Compound & Case & Functional & Remark & (+3/+2) charge transition level above the a-HfO$_2$ VBM [eV] & (+2/+1) charge transition level above the a-HfO$_2$ VBM [eV] \\
\hline
O vacancy with added H near the amorphous HfO$_2$/amorphous SiO$_2$ interface & 0.3 angstroms inside the HfO$_2$ (amorphous) from interface 1 & TASK & one site in one model; one charge is only metastable; the passivant doesn't stay bonded at the defect; includes a wider rearrangement of the stack; the same calculation in HSE06 missed its lab check & 5.91 & -1.82 \\